DFT results

formula & method & relative energy of the doublet state with respect to the quartet [kJ mol⁻¹] \\
\hline
gaseous Ru(CH3CH2O)F4 & r2SCAN-D4//ωB97X-D3(BJ) & 55.8 \\